Simulation summary

| compound | case | functional | remark | initial-state O 1s binding-energy shift (relative to its element's mean in the defect-free film) [eV] | initial-state O 1s binding-energy shift (relative to the same atom without the defect) [eV] |
|---|---|---|---|---|---|
| low-density a-InGaZnO$_4$ (ρ = 5.53 g/cm³) | O atom (bonded to 1 In, 1 Ga and 1 Zn; 3.14 Å from the defect) at an O vacancy (charge +2; the missing O was bonded to 3 In and 1 Ga; nearest metals In at 1.7 Å, Ga at 2.5 Å, In at 2.5 Å, In at 2.6 Å and Zn at 3.0 Å) | DFT (r2SCAN) | not checked against measurements; a learned potential made the glass; includes a lasting rearrangement of the glass; without the cell's charged background, about 0.2 eV higher per unit of positive charge; with the core hole its sign may differ | -0.39 | 0.15 |